DFT results

formula  symmetry  method  remark  directional harmonic mean hole mass ⟨1/mh*⟩⁻¹ [m0]
SiO2  Cc  PBE  doubtful  2.507